First-principles data

- trigonal Ta3W4Mo2 (space group #164), (0001) surface, 16.5 Å film: PBEsol+DMFT maximum dynamically screened moment of a d shell in the paramagnetic state 0.075 Bohr magnetons, largest instantaneous d-electron local moment 1.748 Bohr magnetons, effective mass enhancement 1.019
- Mg4Cu3Ge (space group C2/m): DFT (LDA) electronic DOS in a window of about ±0.4 eV centered on the Fermi energy 0.283 states/eV per atom
- LaBiO3 (space group P21/c), (010) surface, 9.5 Å film: HISS+SOC calculated smallest valence-to-conduction band gap at the same k-point 3.882 eV
- Cd3Zn3S4Se2 (space group C2): DFT-PBEsol heat of formation -0.7 eV atom⁻¹
- orthorhombic Mg2Zr2PdPt3 (space group #44): DFT-r2SCAN heat of formation -1.0 eV atom⁻¹
- hexagonal KLuO2 (space group #194), (11-20) surface, 8.4 Å film: DFT-HSE06 calculated VBM–CBM gap 2.9 eV
- Zr4Ag (space group I4/mmm), (001) surface, 10.6 Å film: DFT-PBEsol specific surface energy 1.6 J m-2
- Pt5Ag6, (100)-oriented film, about 9 Å thick ({211} on the underlying cubic axes): DFT-HSE06 calculated VBM–CBM gap 0.0 eV